Task: estimate the rev-vdW-DF2 result for the dissociation step *CCHCHCCCHCC → *CCHCHCCCHC + *C on the (211) facet of Ir.
Answer: C–C separation in the transition state of the bond undergoing scission 2.04 angstrom, ν_imag of the transition state (magnitude, slab frozen) 468 cm-1, net Bader charge on the adsorbate in the activated complex -1.10 e and zero-point energy contribution to the forward activation barrier -0.06 eV

Task: estimate the rev-vdW-DF2 result for splitting of CH₂C(O)O* into co-products CH₂* and CO₂* on the (111) face of molybdenum.
Answer: C–C separation in the transition state of the bond undergoing scission 2.54 angstrom, ν_imag of the transition state (magnitude, slab frozen) 97 cm-1, net Bader charge on the adsorbate in the activated complex -1.75 e and zero-point energy contribution to the forward activation barrier -0.12 eV

Task: estimate the rev-vdW-DF2 result for splitting of CH₂C(C)C(C)CO* into co-products CH₂C(C)CC* and CO* on the (0001) face of ruthenium.
Answer: C–C separation in the transition state of the bond undergoing scission 2.05 angstrom, ν_imag of the transition state (magnitude, slab frozen) 390 cm-1, net Bader charge on the adsorbate in the activated complex -1.40 e and zero-point energy contribution to the forward activation barrier -0.08 eV

Q: What does rev-vdW-DF2 give for the reaction CHCHCCH* → CHCHC* + CH* on Rh(211)?
A: The C–C separation in the transition state of the bond undergoing scission is 2.39 angstrom, the ν_imag of the transition state (magnitude, slab frozen) is 145 cm-1, the net Bader charge on the adsorbate in the activated complex is -0.68 e and the zero-point energy contribution to the forward activation barrier is -0.03 eV.